Computed values

At the HSE06 on r2SCAN geometries level, an O atom (bonded to 3 In and 1 Ga; 3.85 Å from the defect) at an O vacancy (charge +2; the missing O was bonded to 1 In and 3 Zn; nearest metals Zn at 2.0 Å, Zn at 2.1 Å, In at 2.3 Å, Zn at 2.6 Å and In at 3.2 Å) in amorphous InGaZnO4 (remark: such values missed their lab check; a learned potential made the glass) shows an oxygen-17 quadrupolar coupling C_Q of 2.49 MHz.